Computed values

Task: estimate the hybrid DFT (HSE06) result for the Si(Hf)-F(O) complex in ferroelectric orthorhombic HfO2 (charge 0, spin 1/2, on the O site with 3 Hf at a mean 2.10 Å, about C1 symmetry, nucleus: O with 1 Si at 1.70 Å and 2 Hf at 2.10 to 2.23 Å, 1.7 Å from the atom with the most spin) (remark: this charge is never the stable one; the electron may be partly the host's own).
Answer: p contribution to the site's PAW-sphere spin magnetisation 0.027 electrons